{"compound": "hexagonal ScZnGe", "space_group": "P6_3/mmc", "method": "r2SCAN", "electron phonon coupling lambda": 0.17, "three lowest branches share of lambda [%]": 12, "superconducting temperature [K]": 0.00, "superconducting temperature anisotropic [K]": 0.00, "Sommerfeld coefficient with phonon enhancement [mJ/(K² mol of formula units)]": 1.4, "states of both spins at Fermi level [per eV per atom]": 0.17}
{"compound": "orthorhombic CuPdO2", "space_group": "Pmna", "system": "for T = 300 K", "method": "r2SCAN", "median free path (heat carriers) [nm]": 170, "median speed (heat carriers) [km/s]": 3.1, "median lifetime (heat carriers) [ps]": 52}
{"compound": "cubic lead diselenide", "space_group": "Pa-3", "method": "r2SCAN+rVV10", "formation energy [eV per atom]": -0.4}
{"compound": "rhombohedral BiSc3(BO3)4", "space_group": "R32", "method": "r2SCAN", "refractive indices for light polarised (across c)": 1.986, "refractive indices for light polarised (along c)": 1.897}
{"compound": "orthorhombic Ba(SCN)Cl·H2O", "space_group": "Pnma", "method": "r2SCAN+rVV10", "rms displacement at 298 K (O, a) [Å]": 0.233, "rms displacement at 298 K (O, b) [Å]": 0.158, "rms displacement at 298 K (O, c) [Å]": 0.156, "rms displacement at 298 K (N, a) [Å]": 0.126, "rms displacement at 298 K (N, b) [Å]": 0.144, "rms displacement at 298 K (N, c) [Å]": 0.181}
{"compound": "trigonal SrRuIrO6", "space_group": "P312", "system": "for T = 300 K", "method": "r2SCAN", "lattice thermal conductivity (a) [W/(m K)]": 7.0, "lattice thermal conductivity (b) [W/(m K)]": 7.0, "lattice thermal conductivity (c) [W/(m K)]": 3.3}
{"compound": "LiDyO2", "space_group": "Pnma", "system": "holes", "method": "HSE06", "Seebeck coefficient at 300 K (doping 1e+18 per cm³) [μV/K]": 781, "Seebeck coefficient at 300 K (doping 1e+19 per cm³) [μV/K]": 582, "Seebeck coefficient at 300 K (doping 1e+20 per cm³) [μV/K]": 386, "Seebeck coefficient at 300 K (doping 1e+21 per cm³) [μV/K]": 199}
{"compound": "CaMn3(P2O7)2", "space_group": "P21/c", "method": "r2SCAN+U and HSE06", "static dielectric constant": 9}